DFT results

* non-polar orthorhombic (Pbcn) HfO2 with Er on 6.25% of the cation sites and compensating vacancies on 1.56% of the O sites, clamped to the polar phase's (001) plane at -2% biaxial strain, in its own lowest orientation, one quasi-random Hf30Er2O63 cell: r²SCAN+rVV10 ECN of Er 5.4, average length of bonds to Er 2.210 Å, ECN of Hf 5.7, average length of bonds to Hf 2.071 Å, ECN of O 2.9, average length of bonds to O 2.077 Å